Calculated properties

According to CCSD(T)//ωB97X-D3(BJ), gaseous TaFCl4 (name: tetrachlorofluorotantalum) (remark: not checked against measurements) has a vertical ionization energy of 11.55 eV, an adiabatic ionization energy of 10.55 eV, a vertical electron affinity of 1.84 eV, an adiabatic electron affinity of 2.51 eV and an anion vertical detachment energy of 2.81 eV.